{"formula": "Ca₆SnO₈", "sg": "Fm-3m", "case": "Tb_Ca defect, in the growth that favours it most", "xc": "r²SCAN with HSE06 band edges", "remark": "further charges may be stable", "charge-state +1 formation energy (E_F at the VB maximum) [eV]": -2.80}
{"formula": "La₂Pd₄Pt₂B", "sg": "I4/mmm", "case": "(110) slab, terminated by Pd₂Pt₂B over Pd", "xc": "r2SCAN", "electron work function [eV]": 4.96}
{"formula": "NiTa0.5Sb1.5O6", "sg": "P42/mnm", "case": "random alloy", "xc": "r²SCAN+U", "mixing energy [meV atom⁻¹]": 5.1, "ΔH_mix/[x(1 − x)] [eV per shared site]": 0.122, "net spin magnetic moment per atom [Bohr magnetons per atom]": 0.00, "crystal density [g/cm³]": 7.02, "volume expansion relative to Vegard's rule [%]": 0.2}
{"formula": "NaCl-type thulium nitride", "case": "(110) slab, terminated by half a layer of TmN over TmN, from the bulk band edges", "xc": "r2SCAN", "remark": "4f levels left out", "conduction band minimum below the vacuum level [eV]": 3.04}
{"formula": "C₂₆H₂₂Bi₂Br₆S₄", "sg": "P-1", "case": "(-113) slab, terminated by Br (out of H₄Br) over H, H₂S, 4 H (out of H₄Br) and 2 C", "xc": "r²SCAN+rVV10", "outward relaxation of surface Br atoms relative to the slab center [Å]": -0.09}
{"formula": "Y₆WO₁₂", "sg": "R-3", "case": "F_O defect, site 18f at 0.03 0.22 0.4, in the growth that favours it most", "xc": "r²SCAN with HSE06 band edges", "charge-state +1 formation energy (E_F at the VB maximum) [eV]": -3.00, "charge-state 0 formation energy (E_F at the VB maximum) [eV]": 0.73}
{"formula": "YSc₅N₆", "sg": "C2/m", "case": "self-trapped electron polaron", "xc": "r2SCAN", "remark": "no self-trapped carrier was found", "polaron self-trapping energy [eV]": 0.00}
{"formula": "Hf₂Ru₃Sb₂", "sg": "R3m", "case": "(10-11) slab, terminated by Hf over Ru, Sb, Ru, Hf and Ru, from the bulk band edges", "xc": "r2SCAN", "conduction band minimum below the vacuum level [eV]": 2.47}